DFT results

compound & space group & method & K$_{0}$ [GPa] \\
\hline
La8GeAs3Te4 & R-3m & r2SCAN+rVV10 & 64 \\